Calculated properties

LAK on r2SCAN geometries predicts that a Ga atom (bonded to 4 O; 3.03 Å from the defect) at an O vacancy (charge 0; the missing O was bonded to 1 In, 1 Ga and 1 Zn; nearest metals In at 1.7 Å, Ga at 1.7 Å, Zn at 2.4 Å, Ga at 3.0 Å and Zn at 3.7 Å) in amorphous InGaZnO4 of low density (4.75 g/cm³) (remark: such values missed their lab check; a learned potential made the glass) has a quadrupole coupling C_Q of ⁷¹Ga of 12.8 MHz.